the dissociation step SiF2N(CH3)2(a) → N(CH3)2(a) + SiF2(a) on the Si-terminated C49-TiSi2(021) slab (bulk cell with a < c < b) was studied in optB88-vdW//rev-vdW-DF2 (remark: not checked against measurements), where its reaction energy (each species adsorbed separately) equals -0.17 eV.